DFT results

Crystal; Symmetry; Case; Method; net magnetic moment μ [μB/atom]
KOSeTi; #25; +0.75% biaxial strain in the (100) plane; DFT (PBE); 0.25